Zr2Al4C5 (R-3m), interstitial B | DFT-r2SCAN | binding energy of one added B atom: 0.87 eV | volume that one added B atom takes up: -0.3 Å³ | change of the cell's net moment with one B atom added: 0.00 μB
Ti8C3N2 (C2/m), interstitial B | DFT-r2SCAN | binding energy of one added B atom: 0.82 eV | volume that one added B atom takes up: 4.5 Å³ | change of the cell's net moment with one B atom added: 0.00 μB
Ni4GaGe (#63), point defect B_i | DFT-r2SCAN | binding energy of one added B atom: -0.33 eV | volume that one added B atom takes up: 5.4 Å³ | change of the cell's net moment with one B atom added: 0.00 μB
Dy2FeN3 (#71), point defect B_i | DFT-r2SCAN (remark: may include the filling of a band) | binding energy of one added B atom: -2.12 eV
Zn3Te2Se (#9), point defect B_i | r2SCAN+rVV10 | binding energy of one added B atom: -3.97 eV | volume that one added B atom takes up: 20.7 Å³ | change of the cell's net moment with one B atom added: 1 μB
BaNb7O9 (#123), point defect B_i | DFT-r2SCAN | binding energy of one added B atom: 0.17 eV | volume that one added B atom takes up: 8.3 Å³ | change of the cell's net moment with one B atom added: 0.00 μB
LaPd2Pt3 (#191), point defect B_i | DFT-r2SCAN | binding energy of one added B atom: -0.83 eV | volume that one added B atom takes up: 3.5 Å³ | change of the cell's net moment with one B atom added: 0.00 μB
ordered W0.875Mo0.125 (#166), point defect B_i | DFT-r2SCAN | binding energy of one added B atom: -2.09 eV | volume that one added B atom takes up: 9.8 Å³ | change of the cell's net moment with one B atom added: 0.00 μB
Ta2V3C4 (#12), point defect B_i | DFT-r2SCAN | binding energy of one added B atom: -0.03 eV | volume that one added B atom takes up: 6.8 Å³ | change of the cell's net moment with one B atom added: 0.00 μB
V4C3 (#65), point defect B_i | DFT-r2SCAN | binding energy of one added B atom: 0.42 eV | volume that one added B atom takes up: 5.1 Å³ | change of the cell's net moment with one B atom added: 0.00 μB
IrZn15 (#187), point defect B_i | DFT-r2SCAN | binding energy of one added B atom: -1.97 eV | volume that one added B atom takes up: 13.7 Å³ | change of the cell's net moment with one B atom added: 0.00 μB
Zr4AlC3 (#194), point defect B_i | DFT-r2SCAN | binding energy of one added B atom: 0.47 eV | volume that one added B atom takes up: -6.1 Å³ | change of the cell's net moment with one B atom added: 0.00 μB
BiIn3Te4 (I4/mmm), interstitial B | r2SCAN+rVV10 | binding energy of one added B atom: -2.27 eV | volume that one added B atom takes up: 34.1 Å³ | change of the cell's net moment with one B atom added: 0.00 μB
orthorhombic MgSiN2 (Pna21), interstitial B | DFT-r2SCAN (remark: with the framework broken) | binding energy of one added B atom: -5.19 eV
MoN2 (molybdenum dinitride) (#187), point defect B_i | DFT-r2SCAN (remark: with the framework broken) | binding energy of one added B atom: -4.20 eV
Mg2Ag5Sn (#55), point defect B_i | DFT-r2SCAN | binding energy of one added B atom: -2.29 eV | volume that one added B atom takes up: 13.0 Å³ | change of the cell's net moment with one B atom added: 0.00 μB
η-carbide Ti3NiAl2C, point defect B_i | DFT-r2SCAN | binding energy of one added B atom: 0.52 eV | volume that one added B atom takes up: 3.5 Å³ | change of the cell's net moment with one B atom added: 0.00 μB
Mo3Si4 (I4/mmm), interstitial B | DFT-r2SCAN | binding energy of one added B atom: -1.22 eV | volume that one added B atom takes up: 7.5 Å³ | change of the cell's net moment with one B atom added: 0.00 μB
MnNi7 (#225), point defect B_i | DFT-r2SCAN | binding energy of one added B atom: -0.06 eV | volume that one added B atom takes up: 8.3 Å³ | change of the cell's net moment with one B atom added: -0.51 μB
GaTi3N2 (#194), point defect B_i | DFT-r2SCAN | binding energy of one added B atom: -0.87 eV | volume that one added B atom takes up: -0.4 Å³ | change of the cell's net moment with one B atom added: 0.00 μB
BaDyFe4O7 (#1), point defect B_i | r2SCAN+U (remark: with the framework broken) | binding energy of one added B atom: 0.55 eV
C40 niobium disilicide (#180), point defect B_i | DFT-r2SCAN | binding energy of one added B atom: -1.03 eV | volume that one added B atom takes up: 4.8 Å³ | change of the cell's net moment with one B atom added: 0.00 μB
Zr5CN4 (#166), point defect B_i | DFT-r2SCAN | binding energy of one added B atom: -3.33 eV | volume that one added B atom takes up: 6.6 Å³ | change of the cell's net moment with one B atom added: 0.00 μB
Ca2V2O7 (calcium pyrovanadate) (#2), point defect B_i | DFT-r2SCAN | binding energy of one added B atom: 1.47 eV | volume that one added B atom takes up: -1.5 Å³ | change of the cell's net moment with one B atom added: 3 μB
Hf4SiN3 (#194), point defect B_i | DFT-r2SCAN | binding energy of one added B atom: 0.54 eV | volume that one added B atom takes up: 0.6 Å³ | change of the cell's net moment with one B atom added: 0.00 μB
Lu2Ge2O7 (C2/m), interstitial B | DFT-r2SCAN (remark: with the framework broken) | binding energy of one added B atom: -1.68 eV
Sr4Zr4O11 (Pm), interstitial B | DFT-r2SCAN | binding energy of one added B atom: -1.97 eV | volume that one added B atom takes up: 11.4 Å³ | change of the cell's net moment with one B atom added: 3 μB
Ta3B2 (#127), point defect B_i | DFT-r2SCAN | binding energy of one added B atom: -2.59 eV | volume that one added B atom takes up: 10.0 Å³ | change of the cell's net moment with one B atom added: 0.00 μB
Pd8Cu2In (C2/m), interstitial B | DFT-r2SCAN | binding energy of one added B atom: 0.79 eV | volume that one added B atom takes up: 9.3 Å³ | change of the cell's net moment with one B atom added: 0.00 μB
LiTaO2 (#194), point defect B_i | DFT-r2SCAN (remark: with one O atom pushed out of its site) | binding energy of one added B atom: -4.71 eV | volume that one added B atom takes up: 18.0 Å³
MgPt5 (#65), point defect B_i | DFT-r2SCAN | binding energy of one added B atom: 0.39 eV | volume that one added B atom takes up: 10.8 Å³ | change of the cell's net moment with one B atom added: 0.00 μB
YZrPd6 (#123), point defect B_i | DFT-r2SCAN | binding energy of one added B atom: 0.81 eV | volume that one added B atom takes up: 7.8 Å³ | change of the cell's net moment with one B atom added: 0.00 μB